Computed values

## non-crystalline InGaZnO₄, O atom (neighbours Ga at 1.87 Å (which has 4 O), In at 2.12 Å (4 O), In at 2.13 Å (5 O); 2.5 Å from the defect) at an O vacancy (charge +1; the missing O was bonded to 3 In and 1 Zn; nearest metals In at 1.8 Å, Zn at 1.9 Å, In at 2.5 Å, In at 2.6 Å and Ga at 3.5 Å)
HSE06 on r²SCAN geometries results
remark: not checked against measurements; a learned potential made the glass; this form is never the stable one in HSE06
isotropic ¹⁷O hyperfine coupling: -52.1 MHz
principal ¹⁷O hyperfine value (smallest in size): -38.9 MHz
principal ¹⁷O hyperfine value (middle in size): -39.5 MHz
principal ¹⁷O hyperfine value (largest in size): -77.9 MHz

## Si(111), with one H on each top Si atom, etch step (*Si)SiF3 + H2O(g) → *SiH + SiF3(OH)(g) (H2O breaking the last Si-Si back bond), 1.15 nm² cell
RPBE//r²SCAN+rVV10 results
remark: not checked against measurements
adsorption energy before reaction (negative if bound): 0.04 eV
reaction energy (from the separated reactants to the separated products): -0.91 eV
reaction energy (from the separated reactants to the adsorbed products, before desorption): -0.81 eV
desorption energy of the gaseous product: -0.10 eV

## GaAs (space group F-43m), antiphase boundary on (110), after sliding sideways from the ideal structure, under 3% tensile strain along the plane's normal, counting the work against that constant stress
HSE06 on r²SCAN geometries results
remark: not checked against measurements
fault energy: 480 mJ/m²

## the reaction CH3NC(CH3)NCH2* + O* → CH3NC(CH3)NCH* + OH* on Ru(10-15)
harmonic transition-state theory on rev-vdW-DF2 results
remark: this method missed its lab check on barriers
log10 of the forward rate constant in s⁻¹ (200 °C, per site at unit coverages): -3.8
log10 of the forward rate constant in s⁻¹ (300 °C, per site at unit coverages): -0.8
log10 of the forward rate constant in s⁻¹ (400 °C, per site at unit coverages): 1.2
log10 of the backward rate constant in s⁻¹ (300 °C, per site at unit coverages): 2.1

## polar orthorhombic (Pca21) ZrO₂ with Si on 6.25% of the cation sites, (001)-oriented film at -3% epitaxial strain, biaxial, one Zr₃₀Si₂O₆₄ special quasirandom structure, uniform switching in which polar layers become spacers and vice versa
r²SCAN+rVV10 results
mean travel of the anions relative to the cations: 0.567 Å
effective charge of an anion over its travel: -2.03 e

## N3≡Ga• dangling bond near the Al₂O₃/Al₀.₂₅Ga₀.₇₅N(0001) interface, 0.9 Å into the Al0.25Ga0.75N from interface 1, the Ga face, (0001), of Al0.25Ga0.75N against Al2O3, total charge 0, reaction: Ga-H + H2O → Ga-OH + H2
r²SCAN+rVV10 results
remark: one path at one site in one model; the products have a lower arrangement; not checked against measurements
energy of the final state relative to the neutral passivated site alone and H2O in the gas: 0.13 eV

## the gas-phase reaction Al(acac)3 → Al(acac)2 + acac, acac: acetylacetonato
ωB97M-V//PBE0-D3(BJ) results
remark: not checked against measurements; the program warned about an electronic state
bond dissociation enthalpy at 298 K: 467.6 kJ/mol
Gibbs energy of reaction at 298 K and 1 bar: 404 kJ/mol
Gibbs energy of reaction at 500 K and 1 bar: 358 kJ/mol
Gibbs energy of reaction at 700 K and 1 bar: 312 kJ/mol

## monoclinic hafnia (space group P2₁/c), cobalt interstitial defect (Coᵢ), charge +3, spin 1, about Ci symmetry, nucleus: Hf with 7 O at 2.03 to 2.24 Å, 3.0 Å from the atom with the most spin, mean of 2 alike
DD-PBE0 on HSE06 geometries results
net spin on the atom (in its Voronoi cell): 0.001 electrons